Compound & Case & Functional & Remark & Result \\
\hline
O vacancy with added H near the amorphous Al$_{2}$O$_{3}$/amorphous InGaZnO$_{4}$ interface & 1.6 Å into the a-InGaZnO$_{4}$ from interface 2 & HISS & one site in one model; includes a wider rearrangement of the stack; a lower structure may be missing; the passivant doesn't stay bonded at the defect; an unsure charge correction; its depth differs with its charge; not checked against measurements & binding energy E$_{b}$ referenced to an isolated H atom, positive for a bound state, for the Fermi level at the valence band maximum of amorphous InGaZnO$_{4}$ 5.81 eV; energy released on binding a free H atom, with the Fermi level at mid-gap of amorphous InGaZnO$_{4}$ 4.04 eV \\
OH-terminated amorphous SiO$_{2}$ (4.1 OH nm⁻²) & band of the bend of OH bonded to Si (mixed with the motion of the slab's own bonds; Si-O stretch of OH bonded to Si; the 3rd highest in wavenumber of 4 such; one mode per cell) at the reacting site before the step O-H* + Hf(NEtMe)4 → O-Hf(NEtMe)3* + HNEtMe, 1.5 nm² per periodic cell & PBEsol & not checked against measurements; one small patch, and a learned potential made the glass; less sure, as it couples to atoms that were held & absolute IR intensity A per cell (E-field perpendicular to the surface) 55 km/mol \\
gaseous Ni(OMe) & name: methoxonickel & ωB97X-D3(BJ) & - & vibrational zero-point energy 1.107 eV; harmonic frequency of the softest vibrational mode 65 cm⁻¹; max. harmonic vib. freq. 3047 cm⁻¹ \\
monoclinic HfO$_{2}$(001) with a bridging hydroxyl coverage of 7.6 OH/nm² & reaction O-H* + O-HfCl3* → (O)2HfCl2* + HCl (later ligand exchange; following O-H* + HfCl4 → O-HfCl3* + HCl; the grafted Hf is bonded to two O and one OH of the surface; one surface proton has also moved), in-plane supercell area 1.06 nm² & ωB97M-V//r2SCAN+rVV10 & not checked against measurements; may be largely strain & ΔE to the non-interacting products (reaction energy) 1.99 eV; energy of reaction to the adsorbed products (desorption not included) 1.51 eV; desorption energy of the gaseous product 0.48 eV \\
the gas-phase dissociation MoMeF2 → MoF2 + CH3 & - & PBE0-D3(BJ)//ωB97X-D3(BJ) & not checked against measurements & BDE(0 K) 2.61 eV \\
AlN (wurtzite), Zn content 12.5% and Ge content 12.5% of cation sites & zero stress, single Al$_{36}$Zn$_{6}$Ge$_{6}$N$_{48}$ SQS, monodomain state & r2SCAN+rVV10 & - & clamped-ion piezoelectric stress constant e33 -0.55 C/m²; e33^int 1.77 C/m²; C33 (clamped-ion) 472 GPa \\
zinc-blende SiC (3C, F-43m) with 3.7% N substitution on the Si sublattice (1.8×10²¹ dopants/cm³) & periodically repeated neutral impurity with 3m point symmetry, at the pure host's r2SCAN lattice constants, SOC not included & HSE06 on r2SCAN geometries & not checked against measurements; the valence band edge is ill-defined & doping-induced energy shift of the lowest VBM sublevel, majority spin -0.030 eV; spectral weight of the lowest component of the split valence band maximum in the majority-spin channel 64 %; doping-induced shift of the second-lowest level of the split valence band edge (majority spin) 0.183 eV; spectral weight of the second-lowest VBM-derived level (majority spin) 18 %; shift on doping of the third-lowest level into which the valence band edge splits (majority spin) 0.544 eV; spectral weight of the third-lowest level into which the valence band edge splits (majority spin) 9 % \\
S substituting for Si at the coincidence interface of tetragonal MoSi2(110) with bcc Ta(110) & Si-site substitution 1.2 Å from the interfacial plane, one impurity atom per 1.06 nm², supercell of 3:7 surface unit cells, 24.7° in-plane rotation, 1.4% and -3.1% strain applied to Ta & r2SCAN & not checked against measurements; an idealized interface, with no sites tried inside the Ta & E$_{seg}$ relative to a substitutional site in bulk MoSi$_{2}$ (negative if bound) -1.22 eV \\
buckled-dimer p(2×2) phase of the clean Si$_{0.5}$Ge$_{0.5}$ (100) face & reaction SiHCl3 → SiHCl2* + Cl*, 1.22 nm² periodic slab, gas held at 10 Pa & transition-state theory on HSE06-D3(BJ)//r2SCAN+rVV10 & r2SCAN+rVV10 missed its lab check on sticking probabilities; a lower path may exist; one random arrangement of the alloy & common logarithm of the net per-site reaction rate in s⁻¹ at 150 °C, competition from other reactions ignored 2.7; common logarithm of the net per-site reaction rate in s⁻¹ at 250 °C, competition from other reactions ignored 2.1; common logarithm of the net per-site reaction rate in s⁻¹ at 350 °C, competition from other reactions ignored 1.8; common logarithm of the net per-site reaction rate in s⁻¹ at 450 °C, competition from other reactions ignored 1.6 \\
amorphous indium gallium zinc oxide with an atomic ratio of In:Ga:Zn = 2:1:1 & Ga atom (bonded to 4 O at 1.82 to 1.94 Å), quenched sample no. 1, free of defects & r2SCAN & such values missed their lab check; a learned potential made the glass; the sign means little, as η is near 1 & C_Q (e²qQ/h) of ⁷¹Ga -15.8 MHz; asymmetry parameter η of the electric field gradient tensor 0.97 \\
bare W(110) & ordered monolayer of the phosphonic acid C11H25O3P (R-PO(OH)2 → RPO3H* + ½ H2, R = undecyl), 4.04 molecules per nm², 2 per cell & optB88-vdW on rev-vdW-DF2 geometries & not checked against measurements & energy of reaction per attached molecule starting from the unfunctionalised substrate and the gas (negative if downhill) -3.99 eV \\
a-InGaZnO$_{4}$ & O atom (neighbours Ga at 1.81 Å (which has 4 O), Zn at 1.86 Å (3 O), Zn at 2.03 Å (4 O); 3.14 Å from the defect) at an O vacancy (charge 0; the missing O was bonded to 1 In, 1 Ga and 1 Zn; nearest metals In at 1.6 Å, Ga at 1.7 Å, Zn at 2.2 Å, Zn at 3.0 Å and Ga at 3.6 Å) & LAK ΔSCF on r2SCAN geometries & not checked against measurements; a learned potential made the glass & O 1s BE shift vs. mean O BE of the defect-free film -0.22 eV \\
amorphous In-Ga-Zn oxide (In:Ga:Zn = 3:1:2) & O atom (neighbours Zn at 1.99 Å (which has 4 O), In at 2.10 Å (4 O), In at 2.13 Å (6 O), In at 2.54 Å (7 O); 3.53 Å from the defect) at an O vacancy (charge +1; the missing O was bonded to 3 In and 1 Ga; nearest metals In at 2.0 Å, In at 2.2 Å, In at 2.3 Å, Ga at 2.9 Å and Zn at 3.2 Å) & HSE06 on r2SCAN geometries & a learned potential made the glass; this form is never the stable one in HSE06 & l = 0 component of the spin population in the atom's PAW augmentation sphere 0.005 electrons; spin-up minus spin-down p occupancy of the atom's PAW sphere 0.076 electrons \\
ZrO$_{2}$:Al (Pca2₁, 6.25% cation-site substitution, 1.56% of O sites vacant for charge balance) & (001) film with ε$_{xx}$ = ε$_{yy}$ = 0% in the film plane, one quasirandom Zr$_{30}$Al$_{2}$O$_{63}$ supercell, monodomain, index 1 for the long axis, index 3 for the polarization direction relative to fluorite & r2SCAN & not checked against measurements & 33 component of the piezoelectric stress tensor e -1.01 C/m²; 31 component of the piezoelectric stress tensor e -1.18 C/m²; 32 component of the piezoelectric stress tensor e -1.82 C/m²; 15 component of the piezoelectric stress tensor e -0.16 C/m²; 24 component of the piezoelectric stress tensor e 1.10 C/m² \\
the gas-phase reaction BMe2(tBu) → BHMe2 + Me2C=CH2 & - & CCSD(T)//PBE0-D3(BJ) & the same calculation in ωB97M-V missed its lab check & single-step enthalpy barrier at 298 K 137.4 kJ/mol \\
the reaction Rh(Me-amd)(CO)2(g) + 9/4 O2(g) → Rh(s) + 2 CO2(g) + 2 HCN(g) + 2 CO(g) + 3 H2(g) + 1/2 H2O(g) & Me-amd: N,N'-dimethylacetamidinate & RPBE//rev-vdW-DF2 & this method missed its lab check, putting depositions too far uphill & ΔE$_{rxn}$ (electronic) -4.56 eV; reaction free energy at 200 °C with each gas at 1 bar -9.31 eV; reaction free energy at 300 °C with each gas at 1 bar -10.13 eV; reaction free energy at 400 °C with each gas at 1 bar -10.95 eV \\
amorphous Ga-Zn mixed oxide with a molar Ga-to-Zn ratio of 1:1 & Zn atom (bonded to 4 O; 3.48 Å from the defect) at an O vacancy (charge +2; the missing O was bonded to 1 Ga and 2 Zn; nearest metals Ga at 1.8 Å, Zn at 2.1 Å, Zn at 2.2 Å, Ga at 3.2 Å and Zn at 3.5 Å) & LAK on r2SCAN geometries & such values missed their lab check; a learned potential made the glass & zinc-67 quadrupolar coupling C_Q -20.2 MHz \\
Hf$_{0.5}$Zr$_{0.5}$O$_{2}$:Ba (Pca2₁, 6.25% cation-site substitution, 3.12% of O sites vacant for charge balance) & (111)-oriented film at -2% biaxial strain, single Hf$_{15}$Zr$_{15}$Ba$_{2}$O$_{62}$ special quasirandom structure & r2SCAN+rVV10 & not checked against measurements & mean static dielectric constant at fixed strain 22.9; static dielectric constant perpendicular to the film plane at constant strain 25.4; average ion-clamped dielectric constant ε$_{∞}$ 4.85; long-axis (a) static dielectric constant, strain-clamped 20.2; static dielectric constant along b at fixed strain 21.8; low-frequency dielectric constant along [001], the polar axis, at constant strain 26.7 \\
amorphous indium gallium zinc oxide with an atomic ratio of In:Ga:Zn = 1:3:2 & In atom (neighbours O at 2.00, 2.05, 2.06 and 2.07 Å; nearest metal Zn at 2.79 Å; 4.63 Å from the defect) at an O vacancy (charge +1; the missing O was bonded to 2 In and 2 Zn; nearest metals In at 2.0 Å, Zn at 2.1 Å, Zn at 2.3 Å, In at 2.8 Å and Zn at 3.2 Å) & HSE06 on r2SCAN geometries & a learned potential made the glass; this form is never the stable one in HSE06 & l = 0 component of the spin population in the atom's PAW augmentation sphere 0.002 electrons; spin-up minus spin-down p occupancy of the atom's PAW sphere 0.001 electrons; on-site d spin population (PAW sphere) 0.000 electrons \\
amorphous In-Ga mixed oxide with a molar In-to-Ga ratio of 3:1 & Ga atom (bonded to 4 O at 1.80 to 1.91 Å), quenched sample no. 2, free of defects & LAK on r2SCAN geometries & such values missed their lab check; a learned potential made the glass & C_Q (e²qQ/h) of ⁷¹Ga 14.0 MHz \\
Ni(CH2CHCH2)Cp adsorbed on Ni/Si-terminated NiSi(111) precovered with 2.6 Si per nm² & slab cell with a surface area of 1.16 nm² & RPBE//rev-vdW-DF2 & the same calculation in rev-vdW-DF2 missed its lab check on clean surfaces & formation energy (against Ni(CH2CHCH2)Cp(g)) -0.44 eV; adsorption energy relative to that on the clean surface (positive = destabilized) 0.13 eV \\
gas-phase dissociative electron attachment e⁻ + SbMe2(NHMe) → SbMe2 + NHMe⁻ & - & CCSD(T)//ωB97X-D3(BJ) & not checked against measurements & thermodynamic energy threshold E$_{thr}$ at 0 K 2.10 eV \\
Si dangling bond (O_3≡Si•) near the nitrided SiO$_{2}$/Si(001) interface & 5.8 Å into the amorphous SiO2 from interface 1, total charge 0, reaction: Si• + H2 → Si-H + H & HSE06 & one path at one site in one model; this method missed its lab check & E$_{IS}$ relative to neutral DB + H$_{2}$(g) 0.59 eV; E$_{TS}$ − E(DB⁰) − E(H$_{2}$, gas) 0.97 eV; E$_{FS}$ relative to neutral DB + H$_{2}$(g) 0.76 eV; ΔE(∞), reactants and products each at infinite separation 0.43 eV \\
dissociative ionization of gaseous MoO$_{2}$F into MoO$_{2}$ + F⁺ + 2 e⁻ by electron impact & - & PBE0-D3(BJ)//ωB97X-D3(BJ) & not checked against measurements & thermodynamic energy threshold E$_{thr}$ at 0 K 23.17 eV \\
fluorinated monoclinic ZrO2(-111), with 18.0 F per nm² & surface F atom (bonded to 2 Zr; 0.9 Å below the surface's top heavy atom; one of 9 alike) & r2SCAN+rVV10 & the surface is metastable, as it has a lower form & smallest bonded F–Zr distance 2.05 angstrom; longest F–Zr bond length 2.33 angstrom \\
O on S's site beside a vacancy of S in the same plane in free-standing monolayer 2H-MoS2 & - & r2SCAN+rVV10 & - & preferred charge state when the Fermi level lies at the middle of the band gap 0.00 e \\
gaseous Zn(allyl)Me & name: (allyl)(methyl)zinc & binary-encounter-Bethe (BEB) theory on Hartree-Fock orbitals with an ωB97M-V threshold & not checked against measurements & rate coefficient for ionization by electron impact (Maxwell–Boltzmann distribution, k_BT_e = 2 eV) 5.1e-16 m³/s; rate coefficient for ionization by electron impact (Maxwell–Boltzmann distribution, k_BT_e = 3 eV) 3.4e-15 m³/s; rate coefficient for ionization by electron impact (Maxwell–Boltzmann distribution, k_BT_e = 5 eV) 2e-14 m³/s; rate coefficient for ionization by electron impact (Maxwell–Boltzmann distribution, k_BT_e = 10 eV) 9.6e-14 m³/s \\
dissociation step *CH$_{2}$C(O)CHCHCHCHCH → *CH$_{2}$C(O)CHCHCH + *C$_{2}$H$_{2}$ on the (110) facet of Mo & - & RPBE//rev-vdW-DF2 & - & E$_{TS}$ − E$_{IS}$, with the adsorbed reactant as initial state 0.88 eV \\
4H-SiC & interstitial As (As$_\text{i}$), lowest-energy state along the hop path & HSE06 & not checked against measurements & relaxation volume ΔV$_{rel}$ of the +3 charge state, Fermi energy at the valence band edge 26.2 Å³; V$_{rel}$ (q = +3, E$_{F}$ = CBM) 27.3 Å³ \\
organosilicate glass (SiCOH) with 25% of its bridges as Si-CH$_{2}$-Si (Si$_{32}$C$_{16}$O$_{48}$H$_{32}$ model) & one triplet O2 molecule, at the migration bottleneck of one glass model, centred 1.78 Å from the nearest atom before gas insertion, tightest contact 2.22 Å from guest O to host H & rev-vdW-DF2 on r2SCAN+rVV10 geometries & not checked against measurements; the glass is a bond-switching model; the search can miss sites where the gas takes an electron or reacts & permeation activation energy E$_{P}$ (maximum along the most favorable pathway through the glass, measured from the free gas) 0.12 eV; E$_{a}$ for diffusion (highest transition state on the easiest route through the glass vs. the most stable site) 0.34 eV \\
gas-phase dissociative electron attachment e⁻ + RhMe3 → RhMe2 + CH3⁻ & - & CCSD(T)//ωB97X-D3(BJ) & not checked against measurements & thermodynamic energy threshold E$_{thr}$ at 0 K 2.50 eV \\
pair of neutral Ti and Rb atoms in vacuum & lowest-energy state found, with respect to the isolated atoms & scalar-relativistic CCSD(T) & not checked against measurements & pair interaction energy at an interatomic distance of 1.5 Å 19.92 eV; pair interaction energy at an interatomic distance of 1.6 Å 13.83 eV; pair interaction energy at an interatomic distance of 1.8 Å 6.699 eV; pair interaction energy at an interatomic distance of 2 Å 3.353 eV \\